Formula, Space group, Case, Functional, Remark, Result
monoclinic HfAu5, C2/m, -, PET-OMAD-S (machine-learned potential), without LO-TO splitting, highest zone-center phonon 146 cm⁻¹
cubic Fr2TlRhF6, Fm-3m, -, M06-2X, -, calculated widest gap near the Fermi level 8.707 eV; calculated gap between filled and empty levels 8.707 eV
MnRh2Al3, P4/mmm, -, DFT-PBEsol, -, lowest optical phonon at the zone centre (negative if imaginary) 124.0 cm⁻¹
cubic TiCrIrZn, F-43m, "(110)-oriented surface, 4.3 Å thick", vdW-DF-cx+SOC, -, work function 4.4 eV
cubic Ba2HoNbO6, Fm-3m, "(110)-oriented surface, 8.9 Å thick", DFT-PBEsol, -, largest spin moment on one atom 3.919 μB
monoclinic NbTi2SnS8, C2, -, HSE06+D3(BJ), doubtful: it includes the strain energy of another functional's geometry, formation energy -1.2 eV per atom
monoclinic PtAuAg2, C2/m, "(010)-oriented surface, 4.2 Å thick", DFT-r2SCAN, -, surface energy 1.4 J/m²
P, -, "substitutional O atom (OP) in a sheet, sublattice concentration 1/48", DFT-HSE06, doubtful: the cell isn't fully relaxed, substitution energy -0.3 eV
tetragonal BaMnP, P4/nmm, "(100)-oriented surface, 3.8 Å thick", HSE03, -, density of states within about 0.2 eV of the Fermi level 0.456 states/eV per atom; largest spin moment on one atom 3.365 μB
wurtzite-derived Mg2SbN3, -, "(100)-oriented surface, 10.3 Å thick", vdW-DF3-opt2, doubtful: it includes the strain energy of another functional's geometry, surface energy 1.5 J/m²
hexagonal ZrAuIn, P63mc, "(11-20)-oriented surface, 4.6 Å thick", PET-OMAD-S (machine-learned potential), -, surface energy 1.2 J/m²
NbWAl6, C2/m, "(010) surface, 7.7 Å film", AM05, -, work function 4.2 eV
orthorhombic Ca2In8Sn, Cmmm, "substitutional Pb on the In site (PbIn) (site 3 of 3), sublattice concentration 1/24", DFT-PBEsol, -, density of states within about 0.4 eV of the Fermi level 0.495 states/eV per atom
tetragonal MgBeSn2P4, I-4, -, SevenNet-0 (machine-learned potential), -, bulk modulus 62 GPa
monoclinic ordered AgAlS0.5Te1.5, C2, -, DFT-PBEsol, doubtful, static dielectric constant 11
monoclinic Ga5AlAsSb5, Pm, "substitutional Sn on the Ga site (SnGa) (site 5 of 5), sublattice concentration 1/20", DFT (LDA), doubtful: it includes the strain energy of another functional's geometry, substitution energy 0.6 eV